DFT results

Compound & System & Method & Remark & Stable charge state for E$_{F}$ at the electrode Fermi level [e] & Bader electrons gained by the electrode from the defect & net atomic charge of Ti from Bader analysis [e] & Minimum bond length at the Ti atom (Ti–O bond) [Å] \\
\hline
Ti on Hf's site in a stack of amorphous HfO$_{2}$ between TiN(001) electrodes & in a-HfO$_{2}$, 8.7 Å from the outermost atomic plane of the electrode at interface 2, coordinated by 6 O, 8.6×10¹³ cm⁻² & DFT (r2SCAN) & one site in one model & -1 & -0.43 & 2.05 & 1.940 \\